ClO3 + F channel of gas-phase ClO3F dissociation; r2SCAN-D4//ωB97X-D3(BJ) (remark: not checked against measurements); dissociation energy at 0 K 2.70 eV
HfCl3(NSi2H6) → HfCl3 + NSi2H6 (gas phase); r2SCAN-D4//ωB97X-D3(BJ) (remark: not checked against measurements); dissociation energy at 0 K 4.80 eV
ZrHF + F channel of gas-phase ZrHF2 dissociation; ωB97M-V//ωB97X-D3(BJ) (remark: not checked against measurements); dissociation energy at 0 K 6.94 eV
InF(OH)2 → InF(OH) + OH (gas phase); PBE0-D3(BJ)//ωB97X-D3(BJ) (remark: not checked against measurements); dissociation energy at 0 K 3.31 eV
gas-phase dissociation Ta(NEt)F3 → Ta(NEt)F2 + F; PBE0-D3(BJ)//ωB97X-D3(BJ) (remark: not checked against measurements); dissociation energy at 0 K 6.36 eV
the gas-phase dissociation Zr(GeH3)Cl3 → Zr(GeH3)Cl2 + Cl; B2GP-PLYP-D3(BJ)//ωB97X-D3(BJ) (remark: not checked against measurements); dissociation energy at 0 K 5.17 eV
the gas-phase dissociation Mo(NtBu)2F2 → Mo(NtBu)2F + F; B2GP-PLYP-D3(BJ)//ωB97X-D3(BJ) (remark: not checked against measurements); dissociation energy at 0 K 5.69 eV
loss of one Al atom from Al(SiH3) to give SiH3 in the gas phase; ωB97M-V//ωB97X-D3(BJ) (remark: not checked against measurements); dissociation energy at 0 K 2.47 eV
CH3CHF + H channel of gas-phase C2H5F dissociation, parent molecule: fluoroethane; PBE0-D3(BJ)//ωB97X-D3(BJ) (remark: not checked against measurements); dissociation energy at 0 K 4.01 eV
the gas-phase dissociation tBuNHNH2 → (CH3)2CNHNH2 + CH3, parent molecule: tert-butylhydrazine; CCSD(T)//ωB97X-D3(BJ) (remark: not checked against measurements); dissociation energy at 0 K 3.49 eV
the gas-phase dissociation InF2 → InF + F; B2GP-PLYP-D3(BJ)//ωB97X-D3(BJ) (remark: not checked against measurements); dissociation energy at 0 K 2.46 eV
the gas-phase dissociation Si2H6 → SiH3 + SiH3; r2SCAN-D4//ωB97X-D3(BJ) (remark: not checked against measurements); dissociation energy at 0 K 3.01 eV
the gas-phase dissociation Ru(EtCp)(dmpd) → Ru(EtCp) + dmpd, dmpd: 2,4-dimethylpentadienyl; ωB97M-V//ωB97X-D3(BJ) (remark: not checked against measurements); dissociation energy at 0 K 5.16 eV
the gas-phase dissociation GaClBr2 → GaBr2 + Cl; B2GP-PLYP-D3(BJ)//ωB97X-D3(BJ) (remark: not checked against measurements); dissociation energy at 0 K 4.02 eV
gas-phase dissociation CpH → Cp + H, parent molecule: cyclopentadiene; r2SCAN-D4//ωB97X-D3(BJ) (remark: not checked against measurements); dissociation energy at 0 K 3.25 eV
gas-phase dissociation MoMeCl3 → MoMeCl2 + Cl; ωB97M-V//ωB97X-D3(BJ) (remark: not checked against measurements); dissociation energy at 0 K 3.69 eV
Ir(SiH3)(CO)3 → Ir(CO)3 + SiH3 (gas phase); CCSD(T)//ωB97X-D3(BJ) (remark: not checked against measurements); dissociation energy at 0 K 3.19 eV
gas-phase dissociation Fe(CO)3(NCMe) → Fe(CO)2(NCMe) + CO, NCMe: acetonitrile; ωB97M-V//ωB97X-D3(BJ) (remark: not checked against measurements; a ground state's spin is unsure); dissociation energy at 0 K 1.29 eV
the gas-phase dissociation MoSF → MoS + F; ωB97M-V//ωB97X-D3(BJ) (remark: not checked against measurements); dissociation energy at 0 K 5.66 eV
SiCl2 + I channel of gas-phase SiCl2I dissociation; ωB97M-V//ωB97X-D3(BJ) (remark: not checked against measurements); dissociation energy at 0 K 1.18 eV
gas-phase dissociation GaMe2(nPr) → GaMe(nPr) + CH3; PBE0-D3(BJ)//ωB97X-D3(BJ) (remark: not checked against measurements); dissociation energy at 0 K 3.13 eV
the gas-phase dissociation [Cu(iPr-amd)]2 → Cu(iPr-amd) + Cu(iPr-amd), iPr-amd: N,N'-diisopropylacetamidinato; B2GP-PLYP-D3(BJ)//ωB97X-D3(BJ) (remark: not checked against measurements); dissociation energy at 0 K 4.52 eV
CrF + F channel of gas-phase CrF2 dissociation; ωB97M-V//ωB97X-D3(BJ) (remark: not checked against measurements); dissociation energy at 0 K 5.13 eV
gas-phase dissociation Rh(acac)2 → Rh(acac) + acac, acac: acetylacetonato; r2SCAN-D4//ωB97X-D3(BJ) (remark: not checked against measurements; a ground state's spin is unsure); dissociation energy at 0 K 4.24 eV
SiHFBr + H channel of gas-phase SiH2FBr dissociation; B2GP-PLYP-D3(BJ)//ωB97X-D3(BJ) (remark: not checked against measurements); dissociation energy at 0 K 3.85 eV
HfCl3(OH2) + Cl channel of gas-phase HfCl4(OH2) dissociation; PBE0-D3(BJ)//ωB97X-D3(BJ) (remark: not checked against measurements); dissociation energy at 0 K 5.09 eV
gas-phase dissociation AlCl3(NCMe) → AlCl2(NCMe) + Cl, NCMe: acetonitrile; r2SCAN-D4//ωB97X-D3(BJ) (remark: not checked against measurements); dissociation energy at 0 K 5.20 eV
gas-phase dissociation Si(CH2tBu)F3 → Si(CH2tBu)F2 + F; B2GP-PLYP-D3(BJ)//ωB97X-D3(BJ) (remark: not checked against measurements); dissociation energy at 0 K 6.96 eV
AlH2(CF3) → AlH2 + CF3 (gas phase); CCSD(T)//ωB97X-D3(BJ) (remark: not checked against measurements); dissociation energy at 0 K 3.43 eV
gas-phase dissociation BMe(NH2) → BMe + NH2; B2GP-PLYP-D3(BJ)//ωB97X-D3(BJ) (remark: not checked against measurements); dissociation energy at 0 K 4.64 eV
gas-phase dissociation GeMeBr → GeMe + Br; ωB97M-V//ωB97X-D3(BJ) (remark: not checked against measurements); dissociation energy at 0 K 3.50 eV
MoO2Cl(NH2) → MoO2Cl + NH2 (gas phase); ωB97M-V//ωB97X-D3(BJ) (remark: not checked against measurements); dissociation energy at 0 K 3.85 eV